Compound; Space group; System; Method; Remark; Result; experiment
Al6GaBP8; I-4m2; B_P^{0} (next to 3 Al and 1 Ga), cell size N_atoms = 32; PBEsol; -; "average nearest-neighbor outward relaxation at the defect site -0.212 Å; largest host-atom relaxation distance 0.219 Å"; -
scandium indium nitride (Sc3InN4); P-43m; -; PET-MAD-S 1.6 (machine-learned potential); -; alloy formation enthalpy from the F-43m parent compounds ScN and InN -7.022 meV atom⁻¹; -
Zn4S3Se(11-20); P3m1; 9.5 Å thick; HSE06@PBE; -; calculated minimum direct energy gap 3.561 eV; -
Ga6TeSe3S2; Cm; -; r2SCAN+rVV10; doubtful: it includes the strain energy of another functional's geometry; E_form -0.66 eV/atom; -
PdPtAsI; R3m; nanosheet, 2L; PBE+D3(BJ); -; cleaving energy 0.79 J m⁻²; -
karelianite (V2O3); -; (0001) face, 9.5 Å thick; PBEsol; -; "D(E) averaged from about 0.2 eV below to about 0.2 eV above E_F 0.606 states/eV per atom; near-E_F spin polarization 28.85 %"; -
RbTlTe; Pnma; (010) surface, 5.1 Å film; PBEsol; -; ionization energy 2.88 eV; -
body-centered cubic K(001); -; 7.8 Å thick; r2SCAN+rVV10; doubtful: it includes the strain energy of another functional's geometry; specific surface energy 0.14 J m⁻²; K (Im-3m): mean surface energy = 0.12 J/m²
Cd2SSe; P3m1; S_i^{0}, cell size N_atoms = 36; r2SCAN; -; largest host-atom relaxation distance 1.121 Å; -
strontium hafnium copper antimonide (SrHfCu2Sb4); P4mm; V_Sb^{0} (site 2 of 3), cell size N_atoms = 32; PBE; -; D(E) averaged from about 0.4 eV below to about 0.4 eV above E_F 0.367 states/eV per atom; -
cesium lithium chloride (CsLi2Cl3); Cmcm; (110) face, 14.6 Å thick; MACE-MPA-0+D3(BJ) (machine-learned potential); -; specific surface energy 0.23 J m⁻²; -
WC-type NbN(11-20); P-6m2; 7.4 Å thick; PBEsol; -; D(E) averaged from about 0.2 eV below to about 0.2 eV above E_F 0.549 states/eV per atom; -
strontium titanium tantalum oxide (Sr2TiTaO6); I4/m; Zr_Ta, site fraction 1/4; PBEsol; -; D(E) averaged from about 0.4 eV below to about 0.4 eV above E_F 0.192 states/eV per atom; -
gallium aluminum nitride (GaAl2N3); P-3m1; (11-20) face, 4.4 Å thick; PBEsol; -; workfunction 4.50 eV; -
Nb2Si3C5; Imm2; -; rVV10; -; D(E) averaged from about 0.4 eV below to about 0.4 eV above E_F 0.497 states/eV per atom; -
tungsten titanium telluride (WTiTe4); P-6m2; Br_Te (next to 3 W), site fraction 1/16; MACE-MPA-0 (machine-learned potential); doubtful: it includes the strain energy of another functional's geometry; ΔE_sub 0.43 eV; -